Ti<sub>3</sub>Cr<sub>5</sub>Li<sub>4</sub>O<sub>16</sub> (No. 10)
functional: r2SCAN+U
mean linear thermal expansion at 300 K in the full quasi-harmonic approximation by r2SCAN+U: 9.9 10⁻⁶/K
share of the positive part of the expansion at 300 K that modes with a negative Grüneisen parameter cancel, by r2SCAN+U: 0.00 %

V<sub>3</sub>CaO<sub>8</sub> (No. 2)
functional: r2SCAN+U
mean linear thermal expansion at 300 K in the full quasi-harmonic approximation by r2SCAN+U: 6.4 10⁻⁶/K
share of the positive part of the expansion at 300 K that modes with a negative Grüneisen parameter cancel, by r2SCAN+U: 13 %

spinel nickel orthogermanate
functional: r2SCAN+U
mean linear thermal expansion at 300 K in the full quasi-harmonic approximation by r2SCAN+U: 6.1 10⁻⁶/K
share of the positive part of the expansion at 300 K that modes with a negative Grüneisen parameter cancel, by r2SCAN+U: 0.00 %

VTi<sub>2</sub>O<sub>4</sub> (No. 65)
functional: r2SCAN+U
mean linear thermal expansion at 300 K in the full quasi-harmonic approximation by r2SCAN+U: 7.7 10⁻⁶/K
share of the positive part of the expansion at 300 K that modes with a negative Grüneisen parameter cancel, by r2SCAN+U: 2 %

Na4NiO4 (P-1)
functional: r2SCAN+U
mean linear thermal expansion at 300 K in the full quasi-harmonic approximation by r2SCAN+U: 22.4 10⁻⁶/K
share of the positive part of the expansion at 300 K that modes with a negative Grüneisen parameter cancel, by r2SCAN+U: 0.00 %

copper tetraborate (No. 63)
functional: r2SCAN+U
mean linear thermal expansion at 300 K in the full quasi-harmonic approximation by r2SCAN+U: 4.6 10⁻⁶/K
share of the positive part of the expansion at 300 K that modes with a negative Grüneisen parameter cancel, by r2SCAN+U: 0.00 %
lowest thermal expansion in any direction at 300 K by r2SCAN+U: 3.3 10⁻⁶/K
highest thermal expansion in any direction at 300 K by r2SCAN+U: 6.5 10⁻⁶/K

Fe9O10 (P-1)
functional: r2SCAN+U
mean linear thermal expansion at 300 K in the full quasi-harmonic approximation by r2SCAN+U: 10.2 10⁻⁶/K
share of the positive part of the expansion at 300 K that modes with a negative Grüneisen parameter cancel, by r2SCAN+U: 0.00 %

Li4CoTeO6 (C2)
functional: r2SCAN+U
mean linear thermal expansion at 300 K in the full quasi-harmonic approximation by r2SCAN+U: 19.8 10⁻⁶/K
share of the positive part of the expansion at 300 K that modes with a negative Grüneisen parameter cancel, by r2SCAN+U: 2 %

MnMgO<sub>3</sub> ilmenite
functional: r2SCAN+U
mean linear thermal expansion at 300 K in the full quasi-harmonic approximation by r2SCAN+U: 7.4 10⁻⁶/K
share of the positive part of the expansion at 300 K that modes with a negative Grüneisen parameter cancel, by r2SCAN+U: 0.00 %
thermoelastic relaxation strength at 300 K by r2SCAN+U: 8.02 parts per thousand